Q: What does TM give for tetragonal AgSc$_{2}$Zr$_{2}$ [I4/mmm, no. 139]?
A: The density of states within about 0.2 eV of the Fermi energy is 1.266 states/eV per atom.

Task: estimate the DFT-HSE06 result for tetragonal ordered Mg$_{0.2}$Cd$_{0.8}$Te [I-4m2, no. 119] ((001) plane strained biaxially by -2%).
Answer: strain perpendicular to the (001) plane 2.563 %

Q: What does DFT-PBEsol give for trigonal CsRhSe$_{2}$ [P-3m1, no. 164] (remark: doubtful)?
A: The static dielectric constant is 15.1.

Task: estimate the DFT-r2SCAN result for tetragonal LuSbSr [I4/mmm, no. 139].
Answer: mass per unit volume 6.651 g/cm3, mean NN distance 3.273 Å, unit-cell edge length a 4.742 Å, lattice parameter c 17.07 Å and ⟨d⟩ from the Lu site to its 8 NNs 3.268 Å

Task: estimate the DFT-r2SCAN result for rhombohedral Al$_{4}$CuIr$_{2}$ [R-3m, no. 166] (+1.5% shear, axes [1-100] and [11-20]) (remark: without LO-TO splitting).
Answer: highest Γ-point phonon frequency 370 1/cm

Task: estimate the PET-OMat-S+D3(BJ) (machine-learned potential) result for hexagonal AsBrS [P6$_{3}$mc, no. 186] (remark: without LO-TO splitting).
Answer: highest Γ-point phonon frequency 326 1/cm

Q: What does DFT (LDA) give for cubic O$_{6}$PdSr$_{2}$Zr [Fm-3m, no. 225]?
A: The V/N is 12.5 A^3/atom.

Task: estimate the DFT-r2SCAN result for tetragonal O$_{8}$Sb$_{2}$ScY [I-4m2, no. 119].
Answer: orientationally averaged effective hole mass (harmonic average) 1.733 m_e and maximum zone-centre vibrational frequency of the computational cell 850.8 1/cm